Calculated properties

When a neutral Nb-on-Ag antisite (Nb_Ag) (site 2 of 3) in Ag6TaNbS8 (No. 115) (32-atom cell) is calculated with HSE06, the computed gap between filled and empty levels is 1.248 eV. We ran rev-vdW-DF2 on an As atom occupying a S lattice site (As_S) in Ag2HgSnS2Se2 (No. 42) (12.5% As) and found that its computed gap between filled and empty levels is 0.000 eV. We ran rVV10 on Bi2Sb2Se3Te3 (No. 12) and found that its computed gap between filled and empty levels is 0.039 eV. We ran MGGAC on a Mo atom occupying a Cd lattice site (Mo_Cd) in chalcopyrite CdSiAs2 (1 in 8) and found that its computed gap between filled and empty levels is 0.649 eV.